1. GaN, scandium–vacancy defect pair (Sc_Ga–V_Ga), charge -1, spin 1, about Cs symmetry, nucleus: Ga with 4 N at 1.85 to 1.98 Å, 3.31 Å from the atom with the most spin, mean of 2 alike: DD-PBE0 on HSE06 geometries C_Q(⁶⁹Ga) -24.7 MHz, spin density integrated over the atom's Voronoi cell -0.001 electrons